{"compound": "B1 Se1", "space_group": "No. 194", "method": "DFT (LDA)", "remark": "doubtful: it includes the strain energy of another functional's geometry", "relative energy vs. the R-3m polymorph [meV atom⁻¹]": 1137}
{"compound": "C1 Y2", "space_group": "No. 63", "method": "DFT-HSE06", "remark": "doubtful: it includes the strain energy of another functional's geometry", "relative energy vs. the R-3m polymorph [meV atom⁻¹]": 91.57}